{"formula": "cesium scandium vanadium oxide Cs₃ScV₂O₈", "sg": "P3̄m1, trigonal", "case": "neutral Cs vacancy (Vac_Cs) (12-fold site), 28-atom host supercell", "xc": "PBE", "average nearest-neighbor outward relaxation at the defect site [Å]": 0.124, "largest host-atom relaxation distance [Å]": 0.371}
{"formula": "cadmium mercury zinc telluride CdHgZnTe₃", "sg": "Imm2, orthorhombic", "case": "(010)-oriented surface, thickness t = 6.7 Å", "xc": "r²SCAN", "computed energy gap [eV]": 1.50}
{"formula": "Nb₂SC MAX phase", "case": "(112̄0)-oriented surface, thickness t = 8.2 Å", "xc": "PBEsol", "electronic density of states near the Fermi level (within about 0.2 eV) [states/eV per atom]": 0.536}
{"formula": "indium copper oxide InCu₃O₂", "sg": "R3̄m, rhombohedral", "xc": "PBE+D3", "remark": "doubtful: it includes the strain energy of another functional's geometry", "formation energy from the elements [eV atom⁻¹]": -0.38}
{"formula": "Si2GeN4", "sg": "P21/m", "case": "(010) surface, 4.4 Å film", "xc": "revPBE+D3(BJ)", "electron affinity [eV]": 4.92}
{"formula": "As1 Nb2 P1", "sg": "Imm2, orthorhombic", "case": "neutral Nb vacancy (V_Nb) (next to 4 As and 2 P), in-plane biaxial strain of +2%, (001)-oriented ({001} in the tetragonal setting), supercell size 36 atoms", "xc": "r²SCAN", "electronic density of states near the Fermi level (within about 0.4 eV) [states/eV per atom]": 0.396}
{"formula": "Pt2 Se3 Te1", "sg": "P3m1, trigonal", "xc": "PBE+D3(BJ)", "lattice parameter a [Å]": 3.851, "unit cell dimension c [Å]": 9.709, "density ρ [g/cc]": 10.05, "mean NN distance [Å]": 2.569, "average spacing between adjacent layers [Å]": 9.709}
{"formula": "titanium disulfide", "sg": "P3̄m1, trigonal", "xc": "PBE+D3(BJ)", "lattice parameter a [Å]": 3.355, "unit cell dimension c [Å]": 5.503, "density ρ [g/cc]": 3.467, "mean NN distance [Å]": 2.408, "average distance from Ti to its 6 nearest neighbors [Å]": 2.408, "expt.": "a = 3.407, c = 5.695 Å (C6 (CdI2 type), 298 K, near-stoichiometric, slightly Ti-rich), density 3.22 g/cm³ (hexagonal)"}
{"formula": "nickel indium antimonide Ni₃In₂Sb₂", "sg": "C2/m, monoclinic", "case": "(001)-oriented surface, thickness t = 9.9 Å", "xc": "LDA", "electronic density of states near the Fermi level (within about 0.2 eV) [states/eV per atom]": 0.456}
{"formula": "Ge2 N4 Sn1", "sg": "P2₁/m, monoclinic", "case": "(010)-oriented surface, thickness t = 6.4 Å", "xc": "PBE", "E_vac − E_VBM [eV]": 6.00}
{"formula": "Ge1 Hf2 O8 Si1", "sg": "C2/m, monoclinic", "xc": "RPBE", "average electron effective mass [mₑ]": 0.38}
{"formula": "MoSSe", "sg": "P-6m2", "case": "Cl substituting for S, 1 in 8", "xc": "PBE+D3(BJ)", "lattice parameter a [Å]": 3.220, "unit cell dimension c [Å]": 12.40, "average nearest-neighbor distance at the 3-coordinate dopant site [Å]": 2.529, "relative change in volume per atom [%]": 0.655}
{"formula": "lutetium gallium oxide Lu₃GaO₆", "sg": "R3̄, rhombohedral", "xc": "r²SCAN", "average electron effective mass [mₑ]": 0.41}
{"formula": "post-perovskite CaPtO₃", "case": "neutral Ca on the Pt site (Ca_Pt), 30-atom host supercell", "xc": "PBE", "remark": "doubtful", "total magnetization of the cell [Bohr magnetons]": 1.999}
{"formula": "intermetallic LiMg₃Ag₄", "sg": "Im3̄m, cubic", "case": "neutral Mg vacancy (V_Mg), 32-atom host supercell", "xc": "PBE", "electronic density of states near the Fermi level (within about 0.4 eV) [states/eV per atom]": 0.305}
{"formula": "sodium bismuth selenide NaBiSe₂", "sg": "Fd3̄m, cubic", "case": "(001)-oriented surface, thickness t = 15.1 Å", "xc": "LDA", "E_vac − E_VBM [eV]": 5.10}